DFT results

According to r2SCAN + T-matrix and Boltzmann transport, Co at the In position (Co_In) in ZnInGaO4 (zinc indium gallium oxide) [R3m] (ordered model, neutral, 1e20 defects/cm³) (remark: this method missed its lab check; the real, disordered material conducts heat much less well) has a mean phonon-defect scattering rate from the mass change alone (0.5 THz) of 0.0036 ns⁻¹, a mean phonon-defect scattering rate from the mass change alone (1 THz) of 0.053 ns⁻¹, a mean phonon-defect scattering rate from the mass change alone (1.5 THz) of 0.28 ns⁻¹, a mean phonon-defect scattering rate from the mass change alone (2 THz) of 0.70 ns⁻¹, a mean phonon-defect scattering rate from the mass change alone (3 THz) of 11 ns⁻¹ and a mean phonon-defect scattering rate from the mass change alone (4 THz) of 14 ns⁻¹.